First-principles data

| Crystal | Space group | Functional | Bulk modulus K [GPa] |
|---|---|---|---|
| Y6AsBi5 | C2/m, No. 12 | SevenNet-l3i5 (machine-learned potential) | 54 |